1. potassium chloride (100) (Fm3̄m) on a lead titanate (100) (P4mm) substrate: r²SCAN+rVV10 with HSE06 band edges valence band lineup (KCl measured from PbTiO₃) -1.53 eV, conduction band lineup (KCl measured from PbTiO₃) 2.21 eV